{"compound": "β-Si3N4", "space_group": "P63/m", "system": "Hf on Si's site next to Mg on Si's site, net spin 0 μB at charge 0 and 1 μB at charge -1", "method": "r²SCAN", "remark": "one vibration describes it poorly; such values missed their lab check", "effective phonon energy (charge 0, along the 0/-1 configuration coordinate) [meV]": 75, "Huang Rhys factor (charge -1, from the geometry of charge 0)": 100, "effective phonon energy (charge -1, along the 0/-1 configuration coordinate) [meV]": 32, "emission width at 0 K (electron capture at charge 0) [eV]": 0.73}
{"compound": "ZB GaAs", "system": "(Be_Ga + V_Ga) complex, N↑ − N↓ equivalent to 2 μB at q = -2 and 1 μB at q = -3", "method": "DD-r2SCAN", "remark": "the pair isn't bound at some charges; such values missed their lab check", "effective phonon energy (charge -2, along the -2/-3 configuration coordinate) [meV]": 11, "relaxation energy (charge -3, from the geometry of charge -2) [eV]": 0.21, "Huang Rhys factor (charge -3, from the geometry of charge -2)": 15, "effective phonon energy (charge -3, along the -2/-3 configuration coordinate) [meV]": 13, "emission width at 0 K (electron capture at charge -2) [eV]": 0.14}
{"compound": "HfZrO4", "space_group": "Pc, No. 7", "system": "(Ga_Hf + V_O) complex, O position, neighbour shell 2 Hf + 1 Zr averaging 2.11 Å, spin moment 1 μB at q = +2, 0 μB at q = +1", "method": "r²SCAN", "remark": "one charge would lose its carrier to a band; such values missed their lab check", "effective phonon energy (charge +2, along the +2/+1 configuration coordinate) [meV]": 24, "relaxation energy (charge +1, from the geometry of charge +2) [eV]": 1.17, "Huang Rhys factor (charge +1, from the geometry of charge +2)": 32, "effective phonon energy (charge +1, along the +2/+1 configuration coordinate) [meV]": 31, "emission width at 0 K (electron capture at charge +2) [eV]": 0.54}
{"compound": "zinc-blende ZnSe", "space_group": "F-43m", "system": "Au on Zn's site, net spin 2 μB at charge +1 and 1 μB at charge 0", "method": "r²SCAN", "remark": "such values missed their lab check", "effective phonon energy (charge +1, along the +1/0 configuration coordinate) [meV]": 7, "relaxation energy (charge 0, from the geometry of charge +1) [eV]": 0.12, "Huang Rhys factor (charge 0, from the geometry of charge +1)": 12, "effective phonon energy (charge 0, along the +1/0 configuration coordinate) [meV]": 7, "emission width at 0 K (electron capture at charge +1) [eV]": 0.11}
{"compound": "m-ZrO2", "system": "Au_Zr, N↑ − N↓ equivalent to 0 μB at q = +1 and 1 μB at q = 0", "method": "HSE06", "remark": "one charge is never the lowest (negative U); one vibration describes it poorly; such values missed their lab check", "effective phonon energy (charge +1, along the +1/0 configuration coordinate) [meV]": 88, "Huang Rhys factor (charge 0, from the geometry of charge +1)": 82, "effective phonon energy (charge 0, along the +1/0 configuration coordinate) [meV]": 30}
{"compound": "alpha-quartz SiO2", "space_group": "P3_221, No. 154", "system": "(S_O + H_i) complex, net spin moment: 1 μB for charge +2, 0 μB for charge +1, metastable defect configuration for charge +1", "method": "r²SCAN", "remark": "the same atoms are lower as another defect; the pair isn't bound at some charges; one charge would lose its carrier to a band; such values missed their lab check", "effective phonon energy (charge +2, along the +2/+1 configuration coordinate) [meV]": 27, "relaxation energy (charge +1, from the geometry of charge +2) [eV]": 1.05, "Huang Rhys factor (charge +1, from the geometry of charge +2)": 27, "effective phonon energy (charge +1, along the +2/+1 configuration coordinate) [meV]": 30, "emission width at 0 K (electron capture at charge +2) [eV]": 0.60}
{"compound": "diamond cubic Si", "space_group": "Fd-3m, No. 227", "system": "(Al_Si + Sn_Si) complex, N↑ − N↓ equivalent to 1 μB at q = 0 and 0 μB at q = -1", "method": "DD-r2SCAN", "remark": "the pair isn't bound at some charges; such values missed their lab check", "effective phonon energy (charge 0, along the 0/-1 configuration coordinate) [meV]": 23, "relaxation energy (charge -1, from the geometry of charge 0) [eV]": 0.13, "Huang Rhys factor (charge -1, from the geometry of charge 0)": 4.6, "effective phonon energy (charge -1, along the 0/-1 configuration coordinate) [meV]": 28, "emission width at 0 K (electron capture at charge 0) [eV]": 0.15}